First-principles data

9R-barium manganite (600 K) was studied in r2SCAN+U, where its cubic anharmonic force as a percentage of the harmonic force at classical thermal displacements equals 21, its % of heat-carrying phonon scattering from 4ph processes equals 12 and its Wigner coherence term as a percentage of total κ_L equals 15. Within r2SCAN, Yb2CuGe4O12 [P-1] (600 K) is found to have a cubic anharmonic force as a percentage of the harmonic force at classical thermal displacements of 22, a % of heat-carrying phonon scattering from 4ph processes of 20 and a Wigner coherence term as a percentage of total κ_L of 24. Within r2SCAN+U, MgCoF4 [I41md] (600 K) is found to have a cubic anharmonic force as a percentage of the harmonic force at classical thermal displacements of 29, a % of heat-carrying phonon scattering from 4ph processes of 15 and a Wigner coherence term as a percentage of total κ_L of 17. Sr6Te5Se [C2/m] (at 600 K) was studied in r2SCAN+rVV10, where its cubic anharmonic force as a percentage of the harmonic force at classical thermal displacements equals 28 and its % of heat-carrying phonon scattering from 4ph processes equals 18.